formula, space group, theory, atomic volume [Å³/atom]
Zn3WN4 (zinc tungsten nitride), "P6_3mc, No. 186", r²SCAN, 12.2
Ba3WO5Cl2, "Imm2, No. 44", r2SCAN+rVV10, 19.9